DFT results

We ran r2SCAN meta-GGA on a (1 1 0)-oriented chalcopyrite copper gallium sulfide surface (outermost layer CuGaS₂, subsurface CuGaS₂, from the bulk band edges) and found that its ionization energy is 5.33 eV.
When the (211) surface of Y4Sb3 [I-43d] (ending in Y over Sb) is calculated with r2SCAN+rVV10, the workfunction is 2.61 eV.
We ran r2SCAN meta-GGA on a (0 0 1)-oriented monoclinic La₄N₂Se₂S surface [C2/m] (outermost layer Se, subsurface La, from the bulk band edges) and found that its ionization energy is 5.31 eV.
We ran r2SCAN+rVV10 on a (1 0 1)-oriented tetragonal Cs₄TlSbCl₁₂ surface [I4₁/amd] (outermost layer half a plane of Cs₂Cl₂, subsurface TlCl₄) and found that its perpendicular relaxation of the outermost chlorine atoms away from the slab's central plane is 0.06 Å and its perpendicular relaxation of the outermost cesium atoms away from the slab's central plane is -0.19 Å.